Formula & Case & Theory & Remark & Hf 4f7/2 XPS peak position on a binding-energy scale zeroed at the adsorbate-free surface's vacuum level and calibrated with one measured line [eV] \\
\hline
OH-terminated m-HfO₂(1̄11) (terminal OH: 2.3 nm⁻², bridging OH: 2.3 nm⁻²) & surface Hf atom (bonded to 6 O, and to Cl of the adsorbate; 1.6 Å below the adsorbate-free surface's top heavy atom) beside intact adsorbed SiMe3Cl, adsorbate coverage of 0.76 per nm² & r2SCAN ΔSCF on r2SCAN+rVV10 geometries & its lab check passed, but had no case like this; its calibration, in a metal, may not carry over; at best metastable, as a reacted form is lower; less sure for a transition metal in a compound & 21.62 \\
β-Si₃N₄ (0001) facet functionalized with NH₂ at 6.0/nm² and NH at 6.0/nm² & Hf atom (in C6H18HfN3; bonded to 3 N, and to 2 N of the surface) of the adsorbed product of the step N-Hf(NEtMe)3* + NH3 → N-Hf(NH2)(NEtMe)2* + HNEtMe (earlier: Hf(NEtMe)4 binds at N-H and loses NEtMe as HNEtMe), adsorbate coverage of 0.67 per nm² & PBEsol ΔSCF on r2SCAN+rVV10 geometries & its lab check passed, but had no case like this; its calibration, in a metal, may not carry over; the product may have lower forms; less sure for a transition metal in a compound & 18.83 \\
α-quartz SiO₂(0001) with a geminal silanol density of 9.7 nm⁻² & Hf atom (bonded to 4 Cl, and to 2 O of the surface) of intact adsorbed HfCl4, adsorbate coverage of 0.70 per nm² & PBEsol ΔSCF on r2SCAN+rVV10 geometries & its lab check passed, but had no case like this; its calibration, in a metal, may not carry over; less sure for a transition metal in a compound & 22.45 \\